We ran GGA-PBE on HfZrO₄ (space group #88) (-0.8% [001] uniaxial strain) and found that its mean electron effective mass is 0.85 m_e.
When ferroelectric orthorhombic ZrO₂ (+1% (001) biaxial strain, out-of-plane dimension fixed) is calculated with GGA-PBE (remark: doubtful), the mean electron effective mass is 2.00 m_e.
We ran GGA-PBE on In₃AlAs₄ (space group #160) (biaxially strained by -0.75% in the (0001) plane) and found that its energy relative to the unstrained cell is 1.131 meV/atom and its mean in-plane stress, positive in tension is -0.853 GPa.
We ran revPBE on Zn₂Ta₂O₇ (space group #227) and found that its hole mass (harmonic mean over directions) is 1.332 m_e.
When CdZnSn₂O₆ (space group #146) (-0.5% [112̄0] uniaxial strain) is calculated with LDA, the energy relative to the unstrained cell is 0.179 meV/atom and the uniaxial stress, positive in tension is -0.959 GPa.
We ran r2SCAN+rVV10 on Pb₅Zr₃Ti₂O₁₅ (space group #8) and found that its calculated band gap is 3.06 eV.
We ran GGA-PBEsol on Nb₆PtPd (space group #123) (remark: doubtful: it includes the strain energy of another functional's geometry) and found that its formation energy is -0.20 eV/atom.
When CdPbSe₂ (space group #123) is calculated with PW91, the formation energy is -0.50 eV/atom.
We ran GGA-PBE on TaW (space group #166) and found that its volume is 17.6 Å³/atom.
We ran GGA-PBEsol on WMoSi4 (space group C2/m) (+2% biaxial strain in the (001) plane) and found that its lattice constant a is 8.614 Å, its lattice constant b is 3.259 Å, its lattice constant c is 6.358 Å, its density is 7.914 g/cm³, its mean distance to the nearest neighbour is 2.611 Å and its shortest distance from W to its first shell of neighbours is 2.613 Å.
When TaWMo (space group #107) is calculated with GGA-PBEsol, the formation energy is -0.15 eV/atom.
When antiperovskite Ca₃SnO (space group #221) (sheared by +4.5% between the [001] and [110] axes) is calculated with r²SCAN, the mean distance to the nearest neighbour is 2.603 Å, the shortest distance from Ca to its first shell of neighbours is 2.414 Å and the longest distance from Ca to its first shell of neighbours is 2.414 Å.
When Na₄SnO₃ (space group #9) (biaxially strained by -2.4% in the (100) plane) is calculated with GGA-PBEsol, the mean electron effective mass is 1.45 m_e.
When TiS2 (space group P-3m1) (+1% biaxial strain in the (0001) plane) is calculated with GGA-PBEsol, the calculated band gap is 0.00 eV. In the lab, unstrained TiS2 (CdI2 type, P-3m1) shows a band gap of 0.3 eV (single crystal).
When Ti₂N₂O (space group #9) (biaxially strained by -3.6% in the (001) plane) is calculated with PET-OMat-S (machine-learned potential), the volume is 10.2 Å³/atom.
We ran GGA-PBEsol on MgZnSiO4 (space group Imma) (+0.8% biaxial strain in the (001) plane) and found that its longest distance from Zn to its first shell of neighbours is 2.143 Å and its strain normal to the (001) plane is -0.882 %.